tetragonal Ga2PSb (I-42d)
functional: r2SCAN's bands fitted to HSE06's (with spin-orbit coupling)
band gap of the bands used, in HSE06 with spin-orbit coupling: 1.51 eV

monoclinic Ga6O14Sr5 (P21/c)
functional: HSE06
computed least direct gap: 4.76 eV
computed band gap with spin-orbit coupling: 4.76 eV
density: 4.90 g/cm³
energy above competing phases: 10 meV/atom

rhombohedral AsO3Sc (R3m)
functional: r2SCAN
electronic permittivity: 3.75
lowest optical vibration at Γ: 181 cm⁻¹
highest vibration at Γ, with the longitudinal shift: 765 cm⁻¹
mean frequency of the polar vibrations: 371 cm⁻¹

Zn3BeSe4 (P-43m)
functional: r2SCAN
mean energy of the longitudinal polar phonons: 35 meV
electronic permittivity behind the polarons: 6.17
static permittivity behind the polarons: 9.0

cubic AsPa (Fm-3m)
functional: r2SCAN
volume: 24.2 Å³/atom

orthorhombic Ga2GeN4Zn (Pmn21)
functional: r2SCAN+rVV10
density: 6.14 g/cm³
energy above competing phases: -2 meV/atom
cohesive energy: 4.43 eV/atom

TiNb3O6 (R-3)
functional: strained cells' stresses (r2SCAN)
longitudinal modulus, as AMSET was given it: 270 GPa

hexagonal CuGeHo3S7 (P63)
functional: HSE06
lattice thermal conductivity along a at 300 K by the Boltzmann equation in HSE06: 1.71 W/(m K)
lattice thermal conductivity along b at 300 K by the Boltzmann equation in HSE06: 1.71 W/(m K)
lattice thermal conductivity along c at 300 K by the Boltzmann equation in HSE06: 2.01 W/(m K)
free path beyond which half of the heat is carried at 300 K by the Boltzmann equation in HSE06: 37.5 nm
mean lattice thermal conductivity with one isotope of each element at 300 K by the Boltzmann equation in HSE06: 1.83 W/(m K)
share of the heat-carrying phonons' scattering that is by four-phonon collisions at 300 K by the Boltzmann equation in HSE06: 6.6 %

cubic CdO4Zn3 (P-43m)
functional: r2SCAN
net moment: 0.00 μB/atom

tetragonal HoRbTe4 (P4/nbm)
functional: HSE06
lattice thermal conductivity along a at 300 K by the Boltzmann equation in HSE06: 1.50 W/(m K)
lattice thermal conductivity along b at 300 K by the Boltzmann equation in HSE06: 1.50 W/(m K)
lattice thermal conductivity along c at 300 K by the Boltzmann equation in HSE06: 0.41 W/(m K)
free path beyond which half of the heat is carried at 300 K by the Boltzmann equation in HSE06: 18.5 nm
mean lattice thermal conductivity with one isotope of each element at 300 K by the Boltzmann equation in HSE06: 1.15 W/(m K)
share of the heat-carrying phonons' scattering that is by four-phonon collisions at 300 K by the Boltzmann equation in HSE06: 8.0 %

MgBe2P2 (P-3m1)
functional: BSE on r2SCAN
linear dichroism of the Be K edge: 2.15 Mb
depth of the Be K edge's first peak under the conduction band by the Bethe-Salpeter equation: -0.9 eV

hexagonal Ge2KO9V3 (P63/mmc)
functional: r2SCAN+U, with HSE06's ε∞
static permittivity: 9.2

orthorhombic O4SZn (Cmcm)
functional: r2SCAN+U
density: 4.03 g/cm³
energy above competing phases: -52 meV/atom
lab value: O4SZn (Pnma): density = 3.8 g/cm³

Cs3VF8 (P63mc)
functional: r2SCAN+U
shear modulus: 8 GPa
Young's modulus: 22 GPa

monoclinic RbSb2Sn2 (C2/m)
functional: r2SCAN+rVV10
ratio of the second-greatest to the greatest of the three principal plasma energies: 0.46
share of sunlight that a flat surface absorbs: 56 %
transmittance of daylight through a film 10 nm thick: 32 %
plasmonic quality −ε1/ε2 at 633 nm: 0.00
reflectance at 633 nm: 45 %
contrast of the reflectance between polarisations at 633 nm: 21 points

monoclinic CuInSTe (Cc)
functional: r2SCANh
volume: 25.3 Å³/atom

orthorhombic Pd2Te (Cmc21), spin-orbit: if heavy
functional: derived from Eliashberg theory (on r2SCAN's linear response, with PBEsol's spin-orbit correction)
depairing current density without defects: 14.7 MA/cm²

Bi2CoMnO6 (C2/c)
functional: r2SCAN+U
lowest optical vibration at Γ: 64 cm⁻¹

omega-Hf (30-31) surface
functional: r2SCAN
surface energy: 2.13 J/m2

orthorhombic AlGeSc (Cmcm)
functional: r2SCAN, for the best-conducting or the mean polarisation
remark: above a zero of ε1 at 0.76 eV that is too damped to count
energy of the lowest plasmon for the best-conducting or the mean polarisation: 16.18 eV

tetragonal AlZr8 (100) surface (I4/mmm)
functional: r2SCAN
surface energy: 1.81 J/m2

orthorhombic B2BaBe2O6 (Fddd)
functional: r2SCAN
density: 3.78 g/cm³
energy above competing phases: -11 meV/atom
cohesive energy: 6.50 eV/atom

orthorhombic Sr3Zn4 (Immm)
functional: r2SCAN
volume: 28.8 Å³/atom

monoclinic FeMgO6Pr2 (C2/m)
functional: Meep, on r2SCAN with the gap of HSE06
wire-grid extinction ratio at 193 nm: 17.9 dB
wire-grid transmittance at 193 nm: 40 %